DFT results

PBEsol gives ZnInGaTe₄ in #5 an energy relative to the composition-weighted average of ZnIn₂Te₄ and ZnGa₂Te₄ in their I-4 forms of 1.685 meV per atom.